With RPBE + defect scattering theory, we obtain for a substitutional F impurity at the Si site (F_Si) in Si2W (space group No. 139) (remark: not checked against measurements; only the initial slope, as a whole at.% may add far less; may not be converged with the cell's size) an orientationally averaged specific residual resistivity (dilute limit) of 149 μΩ cm per at.%.

With r2SCAN + defect scattering theory, we obtain for an interstitial O atom (O_i) in Al3Y (space group No. 194) (remark: not checked against measurements) an orientationally averaged specific residual resistivity (dilute limit) of 36.5 μΩ cm per at.%, an a-axis residual resistivity per atomic percent in the dilute limit of 49.5 μΩ cm per at.% and an out-of-plane (c-axis) residual resistivity per at.%, dilute limit of 10.5 μΩ cm per at.%.

With LAK + defect scattering theory, we obtain for a substitutional Ti impurity at the Al site (Ti_Al) in Al3Nb (space group No. 139) (the 4d Al site, D022 structure) (remark: not checked against measurements; only the initial slope, as a whole at.% may add far less; may not be converged with the cell's size) an orientationally averaged specific residual resistivity (dilute limit) of 52.3 μΩ cm per at.%.

Calculations on a substitutional Pt impurity at the Si site (Pt_Si) in Si2V (space group No. 180) with PBEsol + defect scattering theory (remark: not checked against measurements; only the initial slope, as a whole at.% may add far less) yield an orientationally averaged specific residual resistivity (dilute limit) of 63.4 μΩ cm per at.%.

Calculations on a substitutional La atom (La_Ta) in Ta (space group No. 229) with LAK + defect scattering theory yield a dilute-limit defect resistivity per at.% of 4.55 μΩ cm per at.%.

Calculations on an interstitial Cl atom (Cl_i) in W (space group No. 229) with r2SCAN + defect scattering theory (remark: spin-orbit coupling would change it) yield a dilute-limit defect resistivity per at.% of 16.1 μΩ cm per at.%.

With PBEsol + defect scattering theory, we obtain for interstitial N in Al (space group Fm-3m) a dilute-limit defect resistivity per at.% of 3.69 μΩ cm per at.%.

Calculations on a Si antisite on the Ti site (Si_Ti) in Si3Ti5 (space group No. 193) (the 6g Ti site) with RPBE + defect scattering theory (remark: not checked against measurements; only the initial slope, as a whole at.% may add far less) yield an orientationally averaged specific residual resistivity (dilute limit) of 67.0 μΩ cm per at.%.